Crystal  System  Theory  Shortest Si(adsorbate)-N(surface) bond length [angstrom]
SiH2(NHtBu)2 adsorbed on bare TiN(100)  adsorbed without dissociation, 0.56/nm²  rev-vdW-DF2  1.76